Computed values

formula; space group; theory; remark; result
Co4Cu3NiP4; I-42m; r²SCAN; -; "density 7.561 g/cm³; mean nearest-neighbour (NN) spacing 2.186 Å; lattice parameter a 4.740 Å; c 11.90 Å; mean bond length at the Ni site for 8-fold coordination 2.340 Å; mean bond length at the Cu site for 8-fold coordination 2.373 Å"
Pd5Pt3W; Imm2, #44; r²SCAN; -; "density 15.94 g/cm³; mean nearest-neighbour (NN) spacing 2.708 Å; lattice parameter a 3.923 Å; b 8.297 Å; c 8.331 Å; mean bond length at the Pt site for 12-fold coordination 2.774 Å"
CuF8Sr2; C2/m, #12; PBEsol; -; "density 3.881 g/cm³; mean nearest-neighbour (NN) spacing 2.046 Å; lattice parameter a 9.935 Å; b 7.483 Å; c 4.658 Å; lattice parameter β (conventional cell) 105.0 degrees"
Al2As2Ga5In3Sb8; Pm, #6; r²SCAN; -; "density 5.244 g/cm³; mean nearest-neighbour (NN) spacing 2.625 Å; lattice parameter a 7.599 Å; b 4.375 Å; c 18.01 Å; lattice parameter β (conventional cell) 98.21 degrees"
Ti8AgAuGa6; I4/mmm; r²SCAN; -; "density 7.289 g/cm³; mean nearest-neighbour (NN) spacing 2.783 Å; lattice parameter a 3.982 Å; c 31.79 Å; mean bond length at the Au site for 12-fold coordination 2.864 Å; mean bond length at the Ag site for 12-fold coordination 2.864 Å"
BaRuO3; Imma; PBEsol; -; "density 7.559 g/cm³; mean nearest-neighbour (NN) spacing 2.151 Å; lattice parameter a 5.629 Å; b 7.946 Å; c 5.627 Å; mean bond length at the Ba site for 8-fold coordination 2.809 Å"
Hg2MgSSeTe; Cm, #8; PBEsol; -; "density 6.441 g/cm³; mean nearest-neighbour (NN) spacing 2.604 Å; lattice parameter a 22.39 Å; b 4.342 Å; c 7.458 Å; lattice parameter β (conventional cell) 109.1 degrees"
MoS2Se2W; P2/m, #10; HSE06+D3; -; "density 7.306 g/cm³; mean nearest-neighbour (NN) spacing 2.424 Å; lattice parameter a 5.532 Å; b 3.202 Å; c 12.88 Å; lattice parameter β (conventional cell) 90.11 degrees"
FeCoNi6; Fm-3m; r²SCAN; -; "density 9.017 g/cm³; mean nearest-neighbour (NN) spacing 2.477 Å; lattice parameter a 7.007 Å; mean bond length at the Ni site for 12-fold coordination 2.477 Å"
PtSeO3; P21/m; r²SCAN+rVV10; -; "density 7.375 g/cm³; mean nearest-neighbour (NN) spacing 1.789 Å; lattice parameter a 4.120 Å; b 6.807 Å; c 5.175 Å; lattice parameter β (conventional cell) 92.45 degrees"
Ge3HfO8; P2, #3; r²SCAN; -; "density 7.345 g/cm³; mean nearest-neighbour (NN) spacing 1.875 Å; lattice parameter a 4.521 Å; b 5.362 Å; c 4.895 Å; lattice parameter β (conventional cell) 92.57 degrees"
MnCuFe3Al3; Imm2; PBEsol; -; "density 6.564 g/cm³; mean nearest-neighbour (NN) spacing 2.415 Å; mean bond length at the Mn site for 14-fold coordination 2.630 Å; mean bond length at the Cu site for 14-fold coordination 2.631 Å"
V2Co3Ni; C2; r²SCAN; doubtful; "density 8.217 g/cm³; mean nearest-neighbour (NN) spacing 2.480 Å; lattice parameter a 4.318 Å; b 7.669 Å; c 4.318 Å; lattice parameter β (conventional cell) 107.5 degrees"
Cu4Al3GaSe2Te6; P1; r²SCAN; -; "density 5.308 g/cm³; mean nearest-neighbour (NN) spacing 2.493 Å; lattice parameter a 7.235 Å; b 7.244 Å; c 8.382 Å; mean bond length at the Ga site for 4-fold coordination 2.621 Å"
Sc3Si2Sn3; P-62m, #189; r²SCAN; -; "density 5.377 g/cm³; mean nearest-neighbour (NN) spacing 2.778 Å; lattice parameter a 7.093 Å; c 3.878 Å; mean bond length at the Si site for 2-fold coordination 2.699 Å; mean bond length at the Sn site for 2-fold coordination 2.699 Å"
BiO4Se2Y3; Amm2, #38; HSE06; -; "density 6.543 g/cm³; mean nearest-neighbour (NN) spacing 2.425 Å; lattice parameter a 5.407 Å; b 5.411 Å; c 12.10 Å; mean bond length at the Bi site for 4-fold coordination 2.241 Å"
Ge6HfSi2TiW2; C2, #5; r²SCAN; -; "density 9.677 g/cm³; mean nearest-neighbour (NN) spacing 2.562 Å; lattice parameter a 8.675 Å; b 8.777 Å; c 4.895 Å; lattice parameter β (conventional cell) 90.02 degrees"
CaCuPd3Zn2; Fmm2, #42; r²SCAN; -; "density 8.216 g/cm³; mean nearest-neighbour (NN) spacing 2.593 Å; lattice parameter a 5.144 Å; b 9.270 Å; c 9.387 Å; mean bond length at the Cu site for 11-fold coordination 2.771 Å"
Ge3Nb2Ta3Ti; R3, #146; PBEsol; -; "density 10.45 g/cm³; mean nearest-neighbour (NN) spacing 2.610 Å; lattice parameter a 5.664 Å; c 17.06 Å; mean bond length at the Nb site for 6-fold coordination 2.701 Å; mean bond length at the Ta site for 6-fold coordination 2.708 Å"
Cd4OSe3; Pmn21, #31; HSE06; -; "density 5.772 g/cm³; mean nearest-neighbour (NN) spacing 2.383 Å; lattice parameter a 8.316 Å; b 7.198 Å; c 6.753 Å; mean bond length at the Se site for 4-fold coordination 2.662 Å"
Ag5IrNi6; Immm, #71; PBEsol; -; "density 11.29 g/cm³; mean nearest-neighbour (NN) spacing 2.577 Å; lattice parameter a 3.853 Å; b 7.181 Å; c 11.52 Å; mean bond length at the Ag site for 12-fold coordination 2.671 Å"
Co7Pt; Fm-3m; r²SCAN; -; "density 10.89 g/cm³; mean nearest-neighbour (NN) spacing 2.539 Å; lattice parameter a 7.182 Å; mean bond length at the Co site for 12-fold coordination 2.539 Å; mean bond length at the Pt site for 12-fold coordination 2.539 Å"
Ge3Ni2Pd4Si5; Cm, #8; r²SCAN; -; "density 6.990 g/cm³; mean nearest-neighbour (NN) spacing 2.388 Å; lattice parameter a 18.23 Å; b 3.722 Å; c 6.344 Å; lattice parameter β (conventional cell) 95.80 degrees"
Ag4Cu4Pt3Ru3; P-1, #2; PBEsol; -; "density 13.16 g/cm³; mean nearest-neighbour (NN) spacing 2.620 Å; lattice parameter a 4.716 Å; b 5.482 Å; c 8.551 Å; mean bond length at the Pt site for 12-fold coordination 2.691 Å"
MoN4Ta4W3; I4mm, #107; r²SCAN; -; "density 15.86 g/cm³; mean nearest-neighbour (NN) spacing 2.198 Å; lattice parameter a 4.363 Å; c 15.70 Å; average Mo nearest-neighbor distance 2.192 Å; average W nearest-neighbor distance 2.194 Å"
Bi2La5Te4Y; C2, #5; r²SCAN; -; "density 6.907 g/cm³; mean nearest-neighbour (NN) spacing 3.201 Å; lattice parameter a 7.967 Å; b 13.76 Å; c 7.964 Å; lattice parameter β (conventional cell) 109.5 degrees"
O3Po2S; Pn-3m, #224; r²SCAN; -; "density 8.381 g/cm³; mean nearest-neighbour (NN) spacing 2.521 Å; lattice parameter a 5.822 Å; mean bond length at the O site for 4-fold coordination 2.521 Å; mean bond length at the S site for 4-fold coordination 2.521 Å"
Re6Fe6Al3Ga; Fmm2; r²SCAN; -; "density 12.35 g/cm³; mean nearest-neighbour (NN) spacing 2.584 Å; lattice parameter a 6.248 Å; b 8.266 Å; c 16.70 Å; mean bond length at the Ga site for 14-fold coordination 2.773 Å"
S5Se2Sn3TaTe; Pm, #6; r²SCAN+rVV10; -; "density 5.452 g/cm³; mean nearest-neighbour (NN) spacing 2.570 Å; lattice parameter a 6.534 Å; b 3.712 Å; c 12.34 Å; lattice parameter β (conventional cell) 90.40 degrees"
SSe3SnZn2; Cm, #8; HSE06; -; "density 4.915 g/cm³; mean nearest-neighbour (NN) spacing 2.422 Å; lattice parameter a 8.033 Å; b 7.936 Å; c 5.495 Å; lattice parameter β (conventional cell) 90.95 degrees"
GeO8Pt2Sn; Immm, #71; r²SCAN; -; "density 9.081 g/cm³; mean nearest-neighbour (NN) spacing 1.945 Å; lattice parameter a 6.237 Å; b 6.421 Å; c 6.478 Å; mean bond length at the Sn site for 6-fold coordination 2.036 Å"
Au10PdW2Zn3; Amm2, #38; r²SCAN; -; "density 16.61 g/cm³; mean nearest-neighbour (NN) spacing 2.772 Å; lattice parameter a 5.930 Å; b 7.646 Å; c 11.64 Å; mean bond length at the Pd site for 12-fold coordination 2.871 Å"